formula; case; functional; remark; result
otherwise clean Si(001)-(2×1) with rebonded SB step edges; reaction Br* + H* → HBr(g) (recombinative desorption) at the two atoms of the upper terrace's last dimer (Ge-Br and Ge-H), 4.73 nm² supercell; RPBE//r2SCAN+rVV10; "not checked against measurements; a structure isn't fully relaxed; the steps were kept buckled, though a level form with spins is lower in some methods"; net reaction energy to the desorbed, separated products 1.48 eV
Al(Me-amd)(C2H5)2 adsorbed on Al/Cu-terminated θ-CuAl2(101); Me-amd: N,N'-dimethylacetamidinate; rev-vdW-DF2; this method missed its lab check on binding energies; "Gibbs free energy change on adsorption (harmonic) at 200 °C and 10 Pa 0.12 eV; Gibbs free energy change on adsorption (harmonic) at 300 °C and 10 Pa 0.44 eV; Gibbs free energy change on adsorption (harmonic) at 400 °C and 10 Pa 0.75 eV"